crystal  case  theory  remark  saddle-point energy with respect to the gaseous reactant [eV]
reaction Ru(Me-amd)2(CO)2* → Ru(Me-amd)(CO)2* + Me-amd* on Ru(10-15) precovered with 10.6 B per nm²  1.69 nm² cell, Me-amd: N,N'-dimethylacetamidinate  optB88-vdW//rev-vdW-DF2  the same calculation in rev-vdW-DF2 missed its lab check on clean surfaces' barriers; the surface itself rearranges; the search may have missed a lower arrangement of the layer; only an estimate, as no saddle converged  -3.14
HCHO* → CH$_2$* + O* on ethylbenzene-precovered Mo(110) (1.7 molecules/nm²)  1.75 nm² cell, PhEt: ethylbenzene  optB88-vdW//rev-vdW-DF2  the same calculation in rev-vdW-DF2 missed its lab check on clean surfaces' barriers; the search may have missed a lower arrangement of the layer; any barrier to entering the layer is left out  -1.90